Calculated properties

Compound	Symmetry	Case	Theory	Volume [Å³ per atom]
tetragonal V₂Se	P4/nmm	+2.4% uniaxial strain along [001]	r²SCAN+D3(BJ)	15.8
hexagonal TiW₂AlC₂	P6₃/mmc	-	PBEsol	11.9